DFT results

Task: estimate the PET-OMat-S (machine-learned potential) result for monoclinic V3TiO8 [Cm, monoclinic].
Answer: enthalpy of mixing ΔH_mix from the C2/m end members VO2 and TiO2 6.736 meV per atom